With LAK, we obtain for Na2 Nb1 O6 Ta1 (Pmm2) (external pressure of 12 GPa) (remark: doubtful) a hole mass (harmonic mean over directions) of 1.599 m_e.
With rSCAN, we obtain for As2 Ga2 In1 P1 (Imm2) a hole mass (harmonic mean over directions) of 0.127 m_e.
With r²SCAN, we obtain for an isolated sheet of I1 In1 a hole mass (harmonic mean over directions) of 0.336 m_e and a mean in-plane Young's modulus of the sheet of 11.86 N/m.
With GGA-PBE, we obtain for Ba1 O3 Ti1 (C2221) (uniaxially strained by +1% along [001]) a hole mass (harmonic mean over directions) of 1.813 m_e, an energy relative to the unstrained cell of 0.858 meV/atom and a uniaxial stress, positive in tension of 2.204 GPa.
Calculations on Mo3 S8 W1 (Imm2) (+1.2% biaxial strain parallel to (010)) with PBE+D3(BJ) yield a hole mass (harmonic mean over directions) of 0.648 m_e, an energy relative to the unstrained cell of 4.281 meV/atom and a mean in-plane stress, positive in tension of 3.377 GPa.
Calculations on Al2 Bi1 La1 O6 (R32) with r²SCAN yield a hole mass (harmonic mean over directions) of 1.802 m_e.
Calculations on Bi2 Ge1 S7 Sb2 (P-3m1) with r2SCAN+rVV10 (remark: doubtful) yield a hole mass (harmonic mean over directions) of 0.392 m_e.
Calculations on GeO2 (C2/c) (+0.5% biaxial strain in the (001) plane) with GGA-PBEsol (remark: doubtful) yield a hole mass (harmonic mean over directions) of 5.359 m_e.
With PBE+D3(BJ), we obtain for S2 Se1 Zn3 (P3m1) (-1.2% biaxial strain parallel to (11-20)) a hole mass (harmonic mean over directions) of 0.333 m_e, an energy relative to the unstrained cell of 2.536 meV/atom and a mean in-plane stress, positive in tension of -1.671 GPa.
Calculations on I1 Li1 O6 Pb2 (Fm-3m) (-1.5% biaxial strain parallel to (111)) with GGA-PBE (remark: doubtful) yield a hole mass (harmonic mean over directions) of 1.732 m_e.
With LDA (VWN), we obtain for B2 N1 P1 (R3m) (remark: doubtful: the gap is so narrow that the bands may be inverted) a hole mass (harmonic mean over directions) of 0.305 m_e.
Calculations on Cd1 F3 Li1 (Pm-3m) with GGA-PBE (remark: doubtful) yield a hole mass (harmonic mean over directions) of 0.974 m_e.
With PW91, we obtain for In2 N7 Sc5 (C2/m) (remark: doubtful) a hole mass (harmonic mean over directions) of 0.660 m_e.
Calculations on Ge3 O8 Sn1 (C2/m) (uniaxially strained by -0.5% along [001]) with GGA-PBEsol yield a hole mass (harmonic mean over directions) of 1.286 m_e.
With GGA-PBE, we obtain for Lu1 O6 Sc2 Y1 (Pm) a hole mass (harmonic mean over directions) of 0.928 m_e.
With GGA-PBE, we obtain for In2BAlN4 (Cm) a hole mass (harmonic mean over directions) of 1.238 m_e.